DFT results

r2SCAN meta-GGA predicts that a neutral gallium-on-phosphorus antisite defect (Ga_P) (next to 4 In) in GaIn₂P₃ (Pmn2₁) (vs. pure elements, 24 atoms/cell) (remark: doubtful) has a formation enthalpy of 2.39 eV.
rVV10 gives a neutral sulfur-on-molybdenum antisite defect (S_Mo) in Mo₂S₈SnW (P6̄m2) (vs. pure elements, 48 atoms/cell) a formation enthalpy of 5.64 eV.
HSE06 hybrid DFT gives Ga₄Y₃Zn₄ (C2/m) a density of states N(E) averaged over approximately EF ± 0.4 eV of 0.199 states/eV per atom.
r2SCAN+rVV10 gives Bi₂FeHfO₆ (P2₁/c) a hole effective mass (harmonic mean over directions) of 5.464 mₑ and a largest local magnetic moment (spin contribution) of 3.545 Bohr magnetons.
r2SCAN meta-GGA gives a silicon dopant on a boron site (Si_B) in B₂Ba₂O₆Sr (R3̄m) (substitution level 1/8) a total spin moment per cell of 1 Bohr magnetons and a largest local magnetic moment (spin contribution) of 0.075 Bohr magnetons.
HISS gives CrCo2Zn2 (I4/mmm) a density of states N(E) averaged over approximately EF ± 0.4 eV of 0.398 states/eV per atom.
HISS gives the (112̄0) surface plane of Al₃As₃InP (P3m1) (film thickness 6.1 Å) an electron affinity (EA) of 4.20 eV.
DFT-LDA predicts that Fe₂NiPt (P4/mmm) has a total magnetic moment per atom of 1.58 Bohr magnetons per atom.
HSE06 hybrid DFT predicts that a nitrogen dopant on an oxygen site (N_O) (site 1 of 3) in Fe₄O₁₁Sr₄ (Cmmm) (substitution level 1/22) (remark: not the ground state) has a density of states N(E) averaged over approximately EF ± 0.4 eV of 0.002 states/eV per atom, a total spin moment per cell of 35 Bohr magnetons and a largest local magnetic moment (spin contribution) of 4.089 Bohr magnetons.
DFT (PBEsol) predicts that the (110) surface of AuAg4 (I4/mmm) (4.1 Å film) has a vacuum work function of 4.75 eV.
PBEsol+D3(BJ) predicts that the (100) surface plane of BGa₂N₂P (Imm2) (film thickness 4.8 Å) (remark: doubtful: it includes the strain energy of another functional's geometry) has a γ_surf of 1.88 J m⁻².
HSE06 hybrid DFT predicts that the (112̄0) surface plane of BiTeY₂ (R3̄m) (film thickness 8.7 Å) has a density of states N(E) averaged over approximately EF ± 0.2 eV of 0.519 states/eV per atom.
DFT (PBEsol) predicts that the (010) surface plane of GaRhY (Pnma) (film thickness 4.3 Å) (remark: doubtful) has a density of states N(E) averaged over approximately EF ± 0.2 eV of 0.874 states/eV per atom.
HSE06 hybrid DFT gives CuO₆SrTe (P312) (remark: doubtful: the run may have ended in a false, metastable or unconverged electronic or spin state) a density of states N(E) averaged over approximately EF ± 0.4 eV of 0.225 states/eV per atom, a spin polarization near the Fermi level of 100 % and a largest local magnetic moment (spin contribution) of 0.755 Bohr magnetons.
r2SCAN meta-GGA gives Al₂In₅Sb₆Si (P1) (dopants far apart) (remark: doubtful: the reference from which the result counts may be unsound) a pair interaction energy (negative = attractive) of 0.119 eV.
DFT (PBEsol) predicts that a thin film exposing the (101) face of FIRb (roughly 8 angstroms thick, using the ordered phase's crystallographic axes, outermost rubidium atoms replaced by potassium) has an electron affinity (EA) of 2.98 eV.